Computed values

DFT (r2SCAN) gives hexagonal Hf$_{3}$Au$_{4}$Si$_{2}$ (P$\bar{6}$2m) an EFG asymmetry parameter η at the Hf site of 0.98 and an electric field gradient V$_{zz}$ at Si of -1.47 ×10²¹ V/m².
r2SCAN+U+rVV10 shifted to the HSE06 gap predicts that monoclinic RbZnVCl$_{6}$ (C2) has a direct absorption edge (α = 10 μm⁻¹) of 5.47 eV.
r2SCAN+rVV10 with HSE06 band edges predicts that F on O's site in K5AgO2S (P4/mmm) (in the growth that favours it most) has a defect formation energy ΔH$_{D}$,q (q = +1, E$_{F}$ = E$_{V}$) of -0.08 eV.
HSE06 + spin-orbit coupling gives triclinic SrLaTa$_{2}$O$_{3}$N$_{3}$ (P1) an intrinsic carrier density at 900 K of 5.8e+14 per cm³.